{"formula": "Ag2GeSeTe2", "sg": "Cmc21", "xc": "r2SCANh", "remark": "doubtful", "calculated bandgap [eV]": 0.58}
{"formula": "Hg2CdSe2Te", "sg": "Imm2", "xc": "HSE06", "E_f [eV per atom]": -0.42}